Calculated properties

r²SCAN predicts that Ca2CuRh3O8 in Cm (temp. 300 K) has a frequency at 50% cumulative lattice thermal conductivity of 58 cm⁻¹ and a frequency at 90% cumulative lattice thermal conductivity of 176 cm⁻¹.
r²SCAN gives CuZnPdO4 in Imma a highest lattice vibrational frequency of 662 cm⁻¹, a highest zone-centre LO frequency of 638 cm⁻¹, a mean vibrational frequency of 361 cm⁻¹, a Debye temperature ΘD based on the mean phonon frequency ⟨ω⟩ of 693 K, a width of the largest phonon bandgap of 0 cm⁻¹ and a zero-point energy of 67.2 meV atom⁻¹.